formula; space group; functional; result
Nd4 Ni3 O8; No. 139; r2SCAN+U; "elastic modulus c11 295 GPa; elastic modulus c12 152 GPa; elastic modulus c13 60.9 GPa; elastic modulus c33 252 GPa; elastic modulus c44 24.3 GPa; elastic modulus c66 119 GPa"
Br4 Cs2 I2 Ta1; No. 139; HSE; size of the largest magnetic moment inside any tantalum atomic sphere 0.61 Bohr magnetons
Cu1 In1 Zr1; No. 189; r²SCAN; "lightness (L*) 77; CIELAB a* 0.00; CIELAB b* 1; chroma (C*ab) 1"
Y4CoGa3; Pmm2; r²SCAN; DOS at the Fermi level 0.64 per eV per atom
Chevrel-phase PrMo6Se8; -; r²SCAN; "praseodymium 5d density of states at the Fermi energy per eV per praseodymium atom 0.25; molybdenum 4d density of states at the Fermi energy per eV per molybdenum atom 0.90; selenium 4p density of states at the Fermi energy per eV per selenium atom 0.30"
Br8 Cr1 Cs3 Tl3; No. 12; r2SCAN+U+rVV10 shifted to the HSE06 gap; "energy at which direct absorption first reaches 1 per micrometre 4.47 eV; calculated absorption onset energy minus bandgap 1.54 eV; energy at which direct absorption first reaches 10 per micrometre 5.82 eV; direct absorption coefficient at 589 nm 0.00 per μm; ideal solar conversion efficiency of a 0.5 micron thick PV cell without phonon-assisted absorption 0.8 %"
C5H5Br3GaN; No. 14; r2SCAN+rVV10; "principal EFG component Vzz at the N site -3.48 ×10²¹ V/m²; η of the EFG at N 0.35; size of the N NMR quadrupolar coupling CQ 1.72 MHz; highest N NQR frequency 1.44 MHz; principal EFG component Vzz at the Ga site 0.73 ×10²¹ V/m²; η of the EFG at Ga 0.34"
Ag5 In1; No. 65; r²SCAN; ρλ along the worst axis 10.8 ×10⁻¹⁶ Ω m²
Ir2ZrGa; I4/mmm; r²SCAN; "Ir–Ga nearest-neighbor distance 2.76 angstrom; Ir–Zr nearest-neighbor distance 2.76 angstrom"
Chevrel-phase AgMo6Se8; -; r²SCAN; "plasma energy 1.43 eV; root mean square (RMS) electron velocity on the Fermi surface 1.48 ×10⁵ m/s; ρλ 39.6 ×10⁻¹⁶ Ω m²; lowest plasma frequency ωp 1.37 eV; ħω_p (max) 1.46 eV; ρλ product along the best axis 38.3 ×10⁻¹⁶ Ω m²"
As1 Ba2 Sb1; No. 8; r2SCAN+rVV10; elastic modulus c46 -4.7 GPa
Rb1 S2 Se1; No. 1; r2SCAN+rVV10 shifted to the HSE06 gap; "refractive index n (λ → ∞) 2.47; ε∞ 6.08; refractive index n (λ = 589 nm) 3.32; double refraction at long wavelengths 0.893; birefringence at 589 nm 2.340; energy at which direct absorption first reaches 1 per micrometre 2.02 eV"
P2 Ra1 Zn2; No. 139; r²SCAN; "principal EFG component Vzz at the P site -0.79 ×10²¹ V/m²; η of the EFG at P 0.00"
Y2Ni3Si; P63/mmc; r²SCAN; "mean atoms-in-molecules (AIM) charge on Y 1.52 e; mean atoms-in-molecules (AIM) charge on Ni -0.78 e; mean atoms-in-molecules (AIM) charge on Si -0.68 e"
Ga1 S1 Sb1; No. 36; r2SCAN+rVV10; "bare Drude plasma energy 5.19 eV; lowest of the three principal unscreened plasma energies 0.49 eV; first (lowest) plasmon energy 2.97 eV; interband threshold energy Eib 0.42 eV; energy width of the transparent range above the plasmon 0.00 eV; solar-weighted absorptance of an optically thick sample 43 %"
Ni5 Pt1; No. 65; r²SCAN; magnetization M 0.71 μB per atom